InGaZnO4 (amorphous, quench rate = 3 K/ps), Zn atom (neighbours O at 1.87, 1.89 and 1.97 Å; nearest metal Ga at 2.95 Å; 2.3 Å from the defect) at an O vacancy (charge +2; the missing O was bonded to 1 In, 1 Ga and 1 Zn; nearest metals Zn at 2.3 Å, Zn at 2.8 Å, Ga at 3.0 Å, Ga at 3.0 Å and In at 3.2 Å) by r²SCAN ΔSCF (remark: not checked against measurements; a learned potential made the glass; without the cell's charged background, about 0.2 eV higher per unit of positive charge) → ΔEB(Zn 2p) with respect to the pristine-film Zn average 1.18 eV